Compound & Space group & System & Theory & Remark & Result \\
\hline
bixbyite In2O3 & Ia-3 & Al on In's site next to Zn on In's site, charge 0, spin 1/2, on the In site with 6 O at a mean 2.18 Å and the In site with 6 O at a mean 2.19 Å, about C1 symmetry, nucleus: In with 6 O at 2.13 to 2.27 Å, 4.89 Å from the atom with the most spin & DD-PBE0 on HSE06 geometries & a lower, rearranged state exists; the sign means little, as η is near 1 & ¹¹⁵In nuclear quadrupole coupling constant -96.5 MHz \\
InGaZnO$_4$ & P2/m, monoclinic & tungsten–vacancy defect pair (W$_{In}$–Va$_{Zn}$), Ga and Zn ordered in rows, charge 0, spin 1/2, on the In site with 6 O at a mean 2.19 Å, about C1 symmetry, nucleus: In with 6 O at 2.14 to 2.24 Å, 3.34 Å from the atom with the most spin & PBEsol on HSE06 geometries & sensitive to the k-mesh & ¹¹⁵In nuclear quadrupole coupling constant 190 MHz; Voronoi spin population of the atom 0.011 electrons \\